Task: estimate the DFT-r2SCAN result for Ba4InIrO8 (space group Cmmm).
Answer: net magnetization 0.00 μ_B/atom

Task: estimate the DFT-r2SCAN result for rhombohedral Ca₂Pd₇ (space group No. 166).
Answer: net magnetization 0.05 μ_B/atom

Q: What does DFT-r2SCAN give for monoclinic Ni₆RhGe (space group No. 12)?
A: The net magnetization is 0.46 μ_B/atom.

Q: What does r2SCAN+U give for rhombohedral CsZn₂PuBr₈ (space group No. 148)?
A: The net magnetization is 0.42 μ_B/atom.

Task: estimate the DFT-r2SCAN result for monoclinic Ti₄Nb₃ (space group No. 11).
Answer: net magnetization 0.00 μ_B/atom

Task: estimate the r2SCAN+U+rVV10 result for triclinic CsCdFe₂Cl₈ (space group No. 2).
Answer: net magnetization 0.75 μ_B/atom

Task: estimate the DFT-r2SCAN result for rhombohedral Y₂CrIr₃ (space group No. 166).
Answer: net magnetization 0.00 μ_B/atom

Q: What does DFT-r2SCAN give for monoclinic Sr₂Cu₅F₁₄ (space group No. 15)?
A: The net magnetization is 0.00 μ_B/atom.

Task: estimate the r2SCAN+rVV10 result for rhombohedral TaTe₂ (space group No. 160).
Answer: net magnetization 0.00 μ_B/atom

Task: estimate the DFT-r2SCAN result for monoclinic La₆Ag₂N (space group No. 14).
Answer: net magnetization 0.08 μ_B/atom

Task: estimate the DFT-r2SCAN result for orthorhombic CsCdPdF₆ (space group No. 74).
Answer: net magnetization 0.00 μ_B/atom

Q: What does DFT-r2SCAN give for tetragonal FeCo₂Al₃ (space group No. 123)?
A: The net magnetization is 0.00 μ_B/atom.

Task: estimate the DFT-r2SCAN result for VPd5Pt4 (space group C2/m).
Answer: net magnetization 0.00 μ_B/atom

Q: What does DFT-r2SCAN give for orthorhombic Hf₃Mn₂Al₆ (space group No. 59)?
A: The net magnetization is 0.00 μ_B/atom.

Q: What does DFT-r2SCAN give for orthorhombic NiPd₆Ag₂ (space group No. 69)?
A: The net magnetization is 0.22 μ_B/atom.

Q: What does DFT-r2SCAN give for stannite-type Cu₂MnSnSe₄?
A: The net magnetization is 0.00 μ_B/atom.